First-principles data

TiGe7O16 (space group #10) was studied in HSE06 hybrid DFT, where its calculated band gap including spin-orbit coupling equals 3.19 eV. Within r2SCANh, HgZn5Si6As12 (space group #82) is found to have a calculated band gap including spin-orbit coupling of 1.80 eV, a crystal density of 5.07 g/cm³ and a decomposition energy (negative if stable) of 10 meV/atom.